Simulation summary

Experimentally, MgSiO3 (perovskite, Pnma) has a shear modulus of 175 GPa (298 K). Experimentally, MgSiO3 (phase not stated) has a Young's modulus of 90 GPa (ceramic). PBEsol predicts that LiNbO3-type magnesium metasilicate has a m<sub>h</sub>* (harmonic average over directions) of 1.795 m_0, a polycrystalline shear modulus in the Voigt-Reuss-Hill approximation of 147.8 GPa, a Hill-averaged Young's modulus of 365.4 GPa, an elastic stiffness constant C<sub>11</sub> of 471.1 GPa and an elastic stiffness constant C<sub>12</sub> of 157.1 GPa.
Experimentally, CuInS2 (chalcopyrite) has a band gap of 1.5 eV (direct, rounded value). PBE gives CuInS2 (R3m) (remark: doubtful: the gap is so narrow that the bands may be crossed or inverted) a computed bandgap energy of 0.14 eV.
r2SCAN+rVV10 predicts that WHfS<sub>4</sub> (Cmmm) (remark: doubtful: it includes the strain energy of another functional's geometry) has a ΔH<sub>f</sub> of -1.03 eV atom⁻¹.
PET-OMat-S (machine-learned potential) gives TaNbSe<sub>5</sub> (Cmcm) (at 1 GPa) a cell volume per atom of 39.5 Å³ per atom.
TPSS gives Hf<sub>2</sub>CrN<sub>3</sub> (I4/mmm) a net spin moment of 0.41 μB/atom.
PBE predicts that Na<sub>4</sub>AuCuP<sub>2</sub> (C2/m) ((100) biaxial strain, ε = -1.5%) has a longest P bond length in the first coordination shell of 2.416 Å and a strain along the (100) plane normal of 0.963 %.
MACE-MPA-0 (machine-learned potential) gives CsCrS<sub>2</sub> (R-3m) a polycrystalline shear modulus in the Voigt-Reuss-Hill approximation of 30.29 GPa, a Hill-averaged Young's modulus of 75.67 GPa, an elastic stiffness constant C<sub>11</sub> of 98.49 GPa, an elastic stiffness constant C<sub>12</sub> of 30.76 GPa, an elastic stiffness constant C<sub>13</sub> of 25.37 GPa and an elastic stiffness constant C<sub>33</sub> of 93.32 GPa.
HSE06@PBE predicts that Al<sub>2</sub>SeS (Pmn2<sub>1</sub>) has a computed bandgap energy of 2.50 eV.
PET-OMat-S (machine-learned potential) gives SrVO<sub>2</sub>Se (P4/mmm) a polycrystalline shear modulus in the Voigt-Reuss-Hill approximation of 42.91 GPa, a Hill-averaged Young's modulus of 112.1 GPa, an elastic stiffness constant C<sub>11</sub> of 178.8 GPa, an elastic stiffness constant C<sub>12</sub> of 159.5 GPa, an elastic stiffness constant C<sub>13</sub> of 25.00 GPa and an elastic stiffness constant C<sub>33</sub> of 145.8 GPa.
r2SCAN gives Na<sub>3</sub>CrO<sub>3</sub> (P2<sub>1</sub>3) a maximum spin magnetic moment on a single atom of 2.730 Bohr magnetons.
r2SCAN predicts that CrFO4Te (No. 15) has a net spin moment of 0.00 μB/atom.
PBE predicts that CoCu (C2/m) (ε_[100] = -1.6%, uniaxial) has a net spin moment of 0.79 μB/atom.